Simulation summary

Nb₃Sn(100)/Ta₂C(0001) interface | r2SCAN+rVV10 | work of separation: 4.45 J/m2 | shortest distance across the interface: 2.85 Å | contact potential across the interface: -0.89 eV
I4/mcm CuAl2(110) on F-43m AlAs(110) | r2SCAN+rVV10 (remark: this method failed a lab check: work of separation) | work of separation: 1.08 J/m2
ZrOs on 6H-SiC(000-1) | r2SCAN with HSE06 band edges (remark: this method failed its lab check) | electron Schottky barrier: 1.32 eV | hole Schottky barrier: 1.58 eV
Bi(0001) on ZrO2(−111) (baddeleyite structure) | r2SCAN+rVV10 with HSE06 band edges | electron Schottky barrier: 1.57 eV
Rh₂P/β-Ga₂O₃(100) | DFT-r2SCAN | interface energy per unit area: 2.02 J/m2
PdTe(101̄0)/BaHfN₂(001) interface | r2SCAN+rVV10 with HSE06 band edges (remark: this method failed a lab check: a barrier's change between two metals on one substrate) | electron Schottky barrier: 1.74 eV | hole Schottky barrier: 0.40 eV
K/InAs(100) | r2SCAN with HSE06 band edges (remark: this method failed a lab check: a barrier's change between two contacts on one III–V crystal; this method failed a lab check: a barrier's change between two nitrides or other such compounds on Si or Ge) | electron Schottky barrier: -0.65 eV | hole Schottky barrier: 0.90 eV
Eu on CdZnTe2(001) | r2SCAN with HSE06 band edges (remark: this method failed a lab check: a barrier's change between two contacts on one III–V crystal; this method failed a lab check: a barrier's change between two nitrides or other such compounds on Si or Ge) | electron Schottky barrier: -0.37 eV | hole Schottky barrier: 1.85 eV